[HISS] a Si dangling bond (backed by one Ge, one O and one Si) near the interface of HfO2/SiO2 on Si0.75Ge0.25(001) strained to Si, 0.6 Å into the Si0.75Ge0.25 from interface 1, the upper (001) face of Si0.75Ge0.25 against SiO2, total charge +1, reaction: Si-H → H in one of that atom's back bonds (remark: one path at one site in one model; the end is hardly a minimum; the same calculation in HSE06 missed its lab check): final-state energy relative to the neutral passivated site and a hole at the Si₀.₇₅Ge₀.₂₅ valence-band maximum = 2.05 eV
[r²SCAN] Si dangling bond (Si₂O back-bonds) near the interface of SiO₂ with Si₀.₇₅Ge₀.₂₅(001) strained to the Si lattice, 0.7 Å into the Si0.75Ge0.25 from interface 2, total charge +1, reaction: Si-F → bare Si + F in a nearby bond (remark: one path at one site in one model; not checked against measurements): final-state energy relative to the neutral passivated site and a hole at the Si₀.₇₅Ge₀.₂₅ valence-band maximum = 1.97 eV